Compound	Space group	Case	Theory	Result
CdAu2SnO4	P2/m	temperature: 300	Boltzmann equation in PET-MAD, on a structure that the potential relaxed and DFT didn't	mean lattice thermal conductivity at 300 K by the Boltzmann equation in a learned potential 10.61 W/(m K); lattice thermal conductivity in its best direction at 300 K by the Boltzmann equation in a learned potential 16.27 W/(m K); lattice thermal conductivity in its worst direction at 300 K by the Boltzmann equation in a learned potential 6.82 W/(m K); ratio of the best direction's lattice thermal conductivity to the worst's at 300 K by the Boltzmann equation in a learned potential 2.39; mean lattice thermal conductivity with one isotope of each element at 300 K by the Boltzmann equation in a learned potential 10.72 W/(m K); mean width of the phonons, as a share of their frequency, at 300 K by the Boltzmann equation in a learned potential 1.56 %
Ir2TiAl	I4/mmm	-	DFT (r2SCAN)	energy of formation -1.08 eV/atom
Ti₄In₂B₂C	R3̄m, #166	-	DFT (r2SCAN)	density 6.07 g/cm³; energy above competing phases 3 meV/atom; cohesive energy 5.63 eV/atom; states at Fermi level 0.30 per eV per atom
TiRu₄Si₃(110) surface	I4₁/amd, #141	-	DFT (r2SCAN)	work function 4.77 eV
Bi₂PTeI	R3m, #160	-	rev-vdW-DF2	net moment 0.00 μB/atom
BaSr₃Mn₄O₁₂	P3̄m1, #164	-	HSE06, on the structure from r2SCAN+U, of the electrons alone, at long wavelengths	birefringence 0.286; refractive index 2.314
Ruddlesden–Popper Sr₃V₂O₇	-	-	DFT (r2SCAN)	bulk modulus 159 GPa
Cs₂Cd₅SnSe₈	Cc, #9	-	r2SCAN+rVV10	density 5.12 g/cm³; energy above competing phases 0 meV/atom; cohesive energy 2.96 eV/atom